{"compound": "hexagonal La2O3", "space_group": "P-3m1", "system": "Ge dopant on a La site adjacent to a Ge dopant on a La site (GeLa–GeLa), in the q = 0 charge state", "method": "DFT-r2SCAN", "remark": "such values missed their lab check, which had only other elements", "average change in lanthanum 3d binding energy from its perfect-crystal value for 2 atoms 3.3 Å from the defect center (initial-state approximation) [eV]": 0.15, "initial-state La 3d core-level binding energy shift relative to the pristine crystal for an atom 5.0 Å from the defect center [eV]": 0.15}